First-principles data

Calculations on Pb2MgSe3 [#11] with r²SCAN+rVV10 yield a density of 7.17 g/cm³, an energy above competing phases of 39 meV/atom and a cohesive energy of 3.59 eV/atom.
With r²SCAN, we obtain for Lu3As5O12(21-31) surface [#146] a surface energy of 0.79 J/m2.
With r²SCAN, we obtain for LiMg2Al2PTe4 [#4] a theoretical least direct gap of 2.96 eV.
Calculations on germanium arsenide [#12] with r²SCAN yield a bulk modulus of 21 GPa.
With r²SCAN, we obtain for Bi2ZrO4Se [#123] a volume of 15.5 Å³/atom.
With r²SCAN, we obtain for the (100) surface of CuZn2Ta2N5 [Cmc21] a surface energy of 1.10 J/m2.
With HSE06, we obtain for CdThSe3 [#63] a theoretical least direct gap of 1.71 eV and a theoretical band gap with spin-orbit coupling of 1.62 eV.
Calculations on MgZn5O6 [#5] with HSE06 yield an energy of formation of -1.73 eV/atom.
Calculations on YIr3 [Pbcm] with r²SCAN yield a net moment of 0.00 μB/atom.
With r²SCAN, we obtain for YBi3O6 [Fmm2] a volume of 16.8 Å³/atom.
Calculations on Cs2Cu3O4 [#166] with r²SCAN+U+rVV10 yield a density of 5.43 g/cm³ and an energy above competing phases of 26 meV/atom.
With HSE06, we obtain for cesium monosilicide [#137] a theoretical band gap of 2.20 eV.